Simulation summary

Q: What does r2SCAN+rVV10 give for an SnS-type monolayer of Pb2SeTe (Pb and Se above, Pb and Te below) (uniform polarization reversal at fixed lattice, at the transition state) (remark: not checked against measurements)?
A: The min. Pb-Se bond length (Pb CN 5) is 2.80 Å, the max. Pb-Se distance (Pb CN = 5) is 3.41 Å, the min. Pb-Te bond length (Pb CN 5) is 3.00 Å and the max. Pb-Te distance (Pb CN = 5) is 3.24 Å.